Calculations on the aqueous oxidation of the Ge-Si bond of GeH(SiH3)2-SiH3 (a cluster model of SiGe) by H2O2 with HF (3 further explicit waters, etchant at 1 mol/L, its parts already together, multistep oxidation) with PBE0-D3(BJ)/SMD//B3LYP-D4 (remark: this method missed its lab check; the change with temperature is unreliable; ωB97M-V's barriers for Ge and SiGe are far above those from measured etch rates) yield a log10 of the per-bond transition state theory rate in s⁻¹ at 80 °C with 1 M preformed etchant complex of -5.4.